Formula  Case  Method  Remark  Result
elementary step MoOI2* → MoOI* + I* on O-covered Mo(110) with 10.7 preadsorbed O atoms per nm²  1.12 nm² surface supercell  rev-vdW-DF2  this method puts whole depositions too far uphill; the layer rearranges into a higher form than its reference, and a lower one may exist; an adsorbed state may be short-lived; the layer has a lower arrangement that the search missed  reaction energy with each species adsorbed separately -0.55 eV
H/Ru(0001) (θ = 1 ML, fcc hollows)  reaction HfCp(NMe2)3 → Hf(NMe2)3* + C5H5* (HfCp(NMe2)3 = (cyclopentadienyl)tris(dimethylamido)hafnium), 1.01 nm² surface unit cell  optB88-vdW//r2SCAN+rVV10  not checked against measurements  reaction energy with the products still adsorbed and the surface annealed, referenced to the separated reactants -0.23 eV